When the initial uptake of tetrakis(dimethylamido)hafnium after the inhibitor butyl(dimethylamino)dimethylsilane (100 Pa; a layer with a one-molecule gap in each cell wherever it stays) on adsorbate-free W(110) against non-crystalline Si3N4 with 4.3 NH2 and 4.3 NH per square nanometre (at 10 Pa precursor) is calculated with transition-state theory on optB88-vdW//r²SCAN+rVV10 (no better than guessing on published processes) (remark: r2SCAN+rVV10 missed its lab check on sticking probabilities; first steps on ideal surfaces, not a film's selectivity; one patch of a glass that a learned potential made; the limits are for a further step that takes 1 s or no time; the slab has a lower form; this approach missed its lab check on selectivity; uptake on W(110) is rough), the lower limit of log10 of the uptake rate on W(110) over that on Si3N4 (250 °C) is -6.4, the lower limit of log10 of the uptake rate on W(110) over that on Si3N4 (350 °C) is -5.5, the upper limit of log10 of the uptake rate on W(110) over that on Si3N4 (250 °C) is -3.5 and the upper limit of log10 of the uptake rate on W(110) over that on Si3N4 (350 °C) is -2.9.